DFT results

LDA gives VFeSb (F-43m) (cell parameters taken from NbFeSb) a largest atomic spin magnetic moment of 0.000 Bohr magnetons. HSEsol gives t-zirconium(IV) oxide (pressurized to 2.5 GPa) a calculated band-gap energy of 5.68 eV. In experiments on ZrO2 (tetragonal, P42/nmc) at ambient pressure, the band gap is 5.8 eV. r2SCAN predicts that Cu<sub>3</sub>VSe<sub>4</sub> (copper vanadium selenide) (I-43m) has a ΔH<sub>f</sub> of -0.06 eV/atom. r2SCAN gives AgMo3 (P4/mmm) a ΔH<sub>f</sub> of 0.47 eV/atom.